First-principles data

[PBEsol] tetragonal MgAg₂SiTe₄ in I4̄2m, tetragonal: elastic constant C13 = 40.13 GPa, elastic constant C33 = 55.85 GPa, elastic constant C44 = 19.29 GPa, Poisson's ratio (Hill average) = 0.364, longitudinal speed of sound in a polycrystal = 3.494 km/s, transverse speed of sound in a polycrystal = 1.617 km/s
[vdW-DF3-opt2] BaSrCa2Bi2O in I4mm: elastic constant C13 = 21.32 GPa, elastic constant C33 = 64.65 GPa, elastic constant C44 = 20.48 GPa, Poisson's ratio (Hill average) = 0.232, longitudinal speed of sound in a polycrystal = 3.621 km/s, transverse speed of sound in a polycrystal = 2.139 km/s
[HSE06] tetragonal NbRh₂Cu in P4/mmm, tetragonal: elastic constant C13 = 201.0 GPa, elastic constant C33 = 360.0 GPa, elastic constant C44 = 131.0 GPa, Poisson's ratio (Hill average) = 0.303, longitudinal speed of sound in a polycrystal = 5.986 km/s, transverse speed of sound in a polycrystal = 3.183 km/s
[PBEsol] SrNiCuSi in R3m: elastic constant C13 = 26.71 GPa, elastic constant C33 = 118.4 GPa, elastic constant C44 = 16.84 GPa, Drude plasma energy (mean over directions) = 5.062 eV, Drude plasma energy (in the basal plane) = 6.030 eV, resistivity times mean free path, ρλ (mean over directions) = 13.30 10⁻¹⁶ Ω m²
[PBEsol] Mg3Zn2Se5 in I-4m2: elastic constant C13 = 45.73 GPa, elastic constant C33 = 71.80 GPa, elastic constant C44 = 25.11 GPa, Poisson's ratio (Hill average) = 0.342, longitudinal speed of sound in a polycrystal = 4.422 km/s, transverse speed of sound in a polycrystal = 2.169 km/s
[PBEsol] tetragonal PbSiS₄ in I4̄, tetragonal: elastic constant C13 = 17.27 GPa, elastic constant C33 = 29.83 GPa, elastic constant C44 = 16.66 GPa, Poisson's ratio (Hill average) = 0.248, longitudinal speed of sound in a polycrystal = 2.660 km/s, transverse speed of sound in a polycrystal = 1.541 km/s
[PBEsol] tetragonal Mn₄Pt₃Ni in P4/mmm, tetragonal: elastic constant C13 = 167.2 GPa, elastic constant C33 = 235.7 GPa, elastic constant C44 = 115.3 GPa, largest spin moment on one atom = 3.842 μB, Poisson's ratio (Hill average) = 0.321, longitudinal speed of sound in a polycrystal = 4.608 km/s
[PBEsol] tetragonal Hf₂MoPd in P4/mmm, tetragonal: elastic constant C13 = 116.9 GPa, elastic constant C33 = 258.1 GPa, elastic constant C44 = 61.69 GPa, Drude plasma energy (mean over directions) = 4.691 eV, Drude plasma energy (in the basal plane) = 4.923 eV, Drude plasma energy (along c) = 4.189 eV
[HSE06] CaCu2In in P4/mmm: elastic constant C13 = 39.59 GPa, elastic constant C33 = 66.91 GPa, elastic constant C44 = 22.27 GPa, Poisson's ratio (Hill average) = 0.305, longitudinal speed of sound in a polycrystal = 3.773 km/s, transverse speed of sound in a polycrystal = 1.999 km/s
[GFN1-xTB (tight binding)] rhombohedral B₃N₂P in R32, rhombohedral: elastic constant C13 = 10.68 GPa, elastic constant C33 = 23.23 GPa, elastic constant C44 = 1.55 GPa, Poisson's ratio (Hill average) = 0.241
[PBEsol] trigonal ScCuSSe in P3m1, trigonal: elastic constant C13 = 61.69 GPa, elastic constant C33 = 131.2 GPa, elastic constant C44 = 25.45 GPa, Poisson's ratio (Hill average) = 0.341, longitudinal speed of sound in a polycrystal = 5.202 km/s, transverse speed of sound in a polycrystal = 2.558 km/s
[PBEsol] Ge2SnS2Te in P3m1 (remark: doubtful: it relaxed to a cell whose proportions differ from the given one's by over 8%): elastic constant C13 = 30.69 GPa, elastic constant C33 = 55.63 GPa, elastic constant C44 = 27.69 GPa, Poisson's ratio (Hill average) = 0.269, longitudinal speed of sound in a polycrystal = 3.844 km/s, transverse speed of sound in a polycrystal = 2.160 km/s